First-principles data

2H-Te2W (P63/mmc), F_Te by r²SCAN+rVV10 with HSE06 band edges → E(+/0) - E_VBM 0.71 eV, E_CBM - E(+/0) 0.53 eV
CdSc2Se4 (Fd-3m), interstitial H by HSE06 → E(+/0) - E_VBM 1.34 eV, E_CBM - E(+/0) 0.01 eV
MgMoN2 (P63/mmc), v_Mg by r²SCAN with HSE06 band edges → E(0/-) - E_VBM 0.03 eV, E_CBM - E(0/-) 1.22 eV, E(-/2-) - E_VBM 0.10 eV, E_CBM - E(-/2-) 1.14 eV
AgAlP2S6 (Fdd2), H_i by r²SCAN with HSE06 band edges → E(+/-) - E_VBM 1.70 eV, E_CBM - E(+/-) 1.47 eV
In2Se3TeZn (P1), Ho_In, crystallographic site 1a located at 0.26, 0.77, 0.51 by HSE06 (remark: 4f levels left out) → E(+/0) - E_VBM 0.02 eV, E_CBM - E(+/0) 1.63 eV
diamond-cubic Ge (Fd-3m), S on Ge's site next to Si on Ge's site by HSE06 → E(2+/+) - E_VBM 0.23 eV, E_CBM - E(2+/+) 0.52 eV, E(+/0) - E_VBM 0.42 eV, E_CBM - E(+/0) 0.33 eV
MgGeSb2 (I-42d), Mg vacancy by r²SCAN+rVV10 with HSE06 band edges (remark: further charges may be stable) → E(0/2-) - E_VBM 0.21 eV, E_CBM - E(0/2-) 0.78 eV
FO3ScTe (Pnna), Zr_Sc, direct coordinates 0.25 0 0.18, Wyckoff symbol 4c by DD-RSH-CAM → E(+/-) - E_VBM 4.57 eV, E_CBM - E(+/-) 1.37 eV
AgDy3GeS7 (P63), Sr_Ag by r²SCAN with HSE06 band edges (remark: 4f levels left out) → E(+/-) - E_VBM 2.39 eV, E_CBM - E(+/-) 0.54 eV
B20 RuSi, v_Si by r²SCAN with HSE06 band edges (remark: further charges may be stable) → E(-/3-) - E_VBM 0.50 eV, E_CBM - E(-/3-) 0.25 eV
AsOYZn (P4/nmm), O_As by r²SCAN with HSE06 band edges → E(+/-) - E_VBM 0.67 eV, E_CBM - E(+/-) 1.13 eV
Mg2Sb2Sr (P-3m1), Sr_i by r²SCAN+rVV10 with HSE06 band edges (remark: further charges may be stable) → E(2+/+) - E_VBM 1.41 eV, E_CBM - E(2+/+) 0.09 eV, E(+/0) - E_VBM 1.48 eV, E_CBM - E(+/0) 0.02 eV
Ruddlesden–Popper Nd2O5S2Ti2, O_S by r²SCAN with HSE06 band edges (remark: 4f levels left out) → E(+/0) - E_VBM 0.01 eV, E_CBM - E(+/0) 2.01 eV
O4Sc2Sr (Pnma), Cl_O, direct coordinates 0.29 0.25 0.84, Wyckoff symbol 4c by r²SCAN with HSE06 band edges (remark: further charges may be stable) → E(+/0) - E_VBM 4.62 eV, E_CBM - E(+/0) 0.54 eV
B-type O3Sc2, S_O, crystallographic site 2a located at 0, 0, 0 by HSE06 (remark: further charges may be stable) → E(4+/2+) - E_VBM 0.79 eV, E_CBM - E(4+/2+) 4.43 eV, E(2+/0) - E_VBM 1.36 eV, E_CBM - E(2+/0) 3.87 eV
Na3NdSc2Te6 (C2/m), Te vacancy, site 8j at 0.25 0.18 0.27 by r²SCAN+rVV10 with HSE06 band edges (remark: further charges may be stable; 4f levels left out) → E(2+/+) - E_VBM 1.40 eV, E_CBM - E(2+/+) 0.12 eV, E(+/0) - E_VBM 1.49 eV, E_CBM - E(+/0) 0.03 eV
ordered Cd0.5Zn0.5Se (P-4m2), F_Se by HSE06 → E(+/-) - E_VBM 1.62 eV, E_CBM - E(+/-) 0.22 eV
Ga2AlN3 (Imm2), Al vacancy by HSE06 → E(0/-) - E_VBM 1.78 eV, E_CBM - E(0/-) 1.99 eV, E(-/2-) - E_VBM 2.16 eV, E_CBM - E(-/2-) 1.60 eV, E(2-/3-) - E_VBM 2.77 eV, E_CBM - E(2-/3-) 0.99 eV
IrO6Y3 (R-3), v_Y by HSE06 (remark: further charges may be stable) → E(-/2-) - E_VBM 1.14 eV, E_CBM - E(-/2-) 2.71 eV, E(2-/3-) - E_VBM 1.53 eV, E_CBM - E(2-/3-) 2.32 eV
ordered Zr0.5Ti0.5O2 (P2/c), Zr_i by r²SCAN with HSE06 band edges (remark: further charges may be stable) → E(4+/2+) - E_VBM 3.15 eV, E_CBM - E(4+/2+) 1.59 eV, E(2+/+) - E_VBM 3.54 eV, E_CBM - E(2+/+) 1.20 eV, E(+/0) - E_VBM 3.92 eV, E_CBM - E(+/0) 0.83 eV
HgCd3Se4 (Pmn21), interstitial H by DD-RSH-CAM → E(+/0) - E_VBM 1.56 eV, E_CBM - E(+/0) 0.00 eV
BaO3Zr (I4/mcm), Ba_Zr by HSE06 → E(0/2-) - E_VBM 1.49 eV, E_CBM - E(0/2-) 3.21 eV
AsSbSe2Te (R3m), N_Se, crystallographic site 3a located at 0, 0, 0.39 by r²SCAN+rVV10 with HSE06 band edges → E(0/-) - E_VBM 0.00 eV, E_CBM - E(0/-) 0.48 eV
AgCaS3Sc (P21/m), H_i by HSE06 → E(+/-) - E_VBM 1.31 eV, E_CBM - E(+/-) 0.25 eV